Computed values

ZrVS2 in P63/mmc was studied in r²SCAN, where its shear modulus of elasticity equals 81 GPa and its Young's modulus E equals 198 GPa.